Simulation summary

Formula, System, Functional, Remark, Result
heavily doped InAs (F-43m) with 3.12% substitution of In by Ca ([Ca] = 5.6×10²⁰ cm⁻³), "periodic impurity array (q = 0), undoped r2SCAN+rVV10 latt. params., w/o SOC", HSE06 on r2SCAN geometries, not checked against measurements, "hole–dopant coupling strength (RMS matrix element × cell volume, Δk = 0.52 Å⁻¹, 0.24 eV from the VBM) 37 eV Å³"
heavily doped GaSb (F-43m) with 1.56% substitution of Sb by Ge ([Ge] = 2.7×10²⁰ cm⁻³), "periodic impurity array (q = 0), undoped r2SCAN+rVV10 latt. params., w/o SOC", LAK on r2SCAN geometries, not checked against measurements, "hole–dopant coupling strength (RMS matrix element × cell volume, Δk = 0.45 Å⁻¹, 0.22 eV from the VBM) 36 eV Å³"